Calculated properties

We ran HSE12s on the (10-10) surface of trigonal Ti6In2N (P-3m1) (d_slab = 20.4 Å) and found that its density of states within about 0.2 eV of the Fermi level is 0.846 states/eV per atom.

We ran r2SCAN+D3(BJ)+SOC on the (10-10) surface of WPt3 (P63/mmc) (9.5 Å film) and found that its density of states within about 0.2 eV of the Fermi level is 0.674 states/eV per atom.

When the (101) surface of Mg2Au3Bi (P4/mmm) (12.7 Å film) is calculated with hybrid DFT (HSE06), the density of states within about 0.2 eV of the Fermi level is 0.365 states/eV per atom.

We ran hybrid DFT (HSE06) on a (100) film of YMnFeGe2 (about 8 Å thick, with Re for the outermost Mn) and found that its density of states within about 0.2 eV of the Fermi level is 0.307 states/eV per atom, its spin polarisation near the Fermi level is 13.88 % and its largest spin moment on one atom is 3.466 μB.

When the (001) surface of tetragonal CaNi4Ge6 (I-42m) (d_slab = 13.1 Å) is calculated with BLYP, the density of states within about 0.2 eV of the Fermi level is 0.445 states/eV per atom.

We ran BEEF-vdW on the (11-20) surface of Sc4InBiN2 (P-6m2) (8.2 Å film) and found that its density of states within about 0.2 eV of the Fermi level is 0.683 states/eV per atom.

When the (110) surface of monoclinic Rb2TaF2Br4 (C2/m) (d_slab = 11.9 Å) is calculated with DFT (r2SCAN), the density of states within about 0.2 eV of the Fermi level is 0.529 states/eV per atom.

We ran rev-vdW-DF2 on the (101) surface of tetragonal BaRh2B2 (I4/mmm) (d_slab = 3.7 Å) (remark: doubtful) and found that its density of states within about 0.2 eV of the Fermi level is 0.608 states/eV per atom.

We ran DFT-PBEsol on the (010) surface of W2MoVO8 (Cmmm) (3.4 Å film) and found that its density of states within about 0.2 eV of the Fermi level is 0.582 states/eV per atom and its largest spin moment on one atom is 1.459 μB.

We ran r2SCAN+rVV10 on the (101) surface of NbCrN (P4/nmm) (5.5 Å film) and found that its density of states within about 0.2 eV of the Fermi level is 0.612 states/eV per atom.

We ran hybrid DFT (HSE06) on the (110) surface of tetragonal Co2CuAl3 (P4/mmm) (d_slab = 6.0 Å) and found that its density of states within about 0.2 eV of the Fermi level is 0.226 states/eV per atom and its spin polarisation near the Fermi level is 3.99 %.

We ran DFT (r2SCAN) on the (110) surface of tetragonal MgCo5Ga4 (P4/mmm) (d_slab = 8.1 Å) (remark: doubtful) and found that its density of states within about 0.2 eV of the Fermi level is 0.516 states/eV per atom, its spin polarisation near the Fermi level is -12.09 % and its largest spin moment on one atom is 1.682 μB.

We ran DFT-PBEsol on the (11-20) surface of trigonal YCr2O6 (P-31m) (d_slab = 9.8 Å) and found that its density of states within about 0.2 eV of the Fermi level is 0.287 states/eV per atom, its spin polarisation near the Fermi level is 100 % and its largest spin moment on one atom is 1.719 μB.

When Ni5In (Cmmm) is calculated with DFT-PBEsol, the density of states within about 0.2 eV of the Fermi level is 1.355 states/eV per atom, the spin polarisation near the Fermi level is -50.18 %, the shear modulus (Hill average) is 74.83 GPa, the Young's modulus (Hill average) is 198.7 GPa, the largest spin moment on one atom is 0.320 μB and the Poisson's ratio (Hill average) is 0.328.

We ran GAM on the (11-20) surface of rhombohedral Pd3Au2In2Sn (R3m) (d_slab = 6.6 Å) (remark: doubtful) and found that its density of states within about 0.2 eV of the Fermi level is 0.522 states/eV per atom.

We ran BEEF-vdW on the (110) surface of tetragonal Mo3Ge2Si4 (I4/mmm) (d_slab = 9.1 Å) and found that its density of states within about 0.2 eV of the Fermi level is 0.502 states/eV per atom.

When the (110) surface of tetragonal Hf3Te (I-4) (d_slab = 7.9 Å) is calculated with optB86b-vdW, the density of states within about 0.2 eV of the Fermi level is 0.908 states/eV per atom.

We ran r2SCAN+SOC on La4AuBr5 (C2/m) and found that its density of states within about 0.2 eV of the Fermi level is 0.517 states/eV per atom.

When the (11-20) surface of Mo3Ru2Ni (P-6m2) (5.4 Å film) is calculated with HISS, the density of states within about 0.2 eV of the Fermi level is 0.588 states/eV per atom.

We ran r2SCAN+D3(BJ) on a sheet of Mo3Re2S7Te3 (Cm) (2 layers) and found that its density of states within about 0.2 eV of the Fermi level is 0.164 states/eV per atom.

When the (001) surface of TaPt8 (I4/mmm) (7.8 Å film) is calculated with DFT-PBEsol, the density of states within about 0.2 eV of the Fermi level is 1.055 states/eV per atom.

When the (010) surface of monoclinic PtNiCu6 (C2/m) (d_slab = 9.1 Å) is calculated with hybrid DFT (HSE06) (remark: doubtful), the density of states within about 0.2 eV of the Fermi level is 0.270 states/eV per atom.

When the (110) surface of tetragonal ordered W1.5Mo0.5Cr (P4/mmm) (d_slab = 4.3 Å) is calculated with HSE12+SOC, the density of states within about 0.2 eV of the Fermi level is 0.624 states/eV per atom.

We ran hybrid DFT (HSE06) on the (010) surface of Co6GaAl5 (Cmmm) (6.0 Å film) and found that its density of states within about 0.2 eV of the Fermi level is 0.347 states/eV per atom.